Q: What does Boltzmann equation in PET-MAD, on a structure that the potential relaxed and DFT didn't give for Fr2HfF6 (Fm-3m) (temperature: 300)?
A: The MLIP-BTE average phonon linewidth normalized by frequency at room temperature is 40.7 %.